Computed values

## Hf3Ir5 in Pbam
r²SCAN results
Hill shear modulus: 113.5 GPa
VRH Young's modulus: 296.0 GPa
ν (Hill average): 0.303
longitudinal sound velocity vl (polycrystalline): 4.603 km s⁻¹
vt (polycrystal): 2.446 km s⁻¹
Debye characteristic temperature from elastic data: 320.5 K